Calculated properties

Formula; Case; Functional; Remark; Shortest bond from adsorbate N to surface Ti [Å]
ZrCp(NMe2)3 adsorbed on bare TiN(111), ending in Ti; intact molecule, surface coverage 0.68 nm^-2; rev-vdW-DF2; "may include a change of the slab's magnetic state; at best metastable, as a reacted form is lower in r2SCAN+rVV10"; 2.17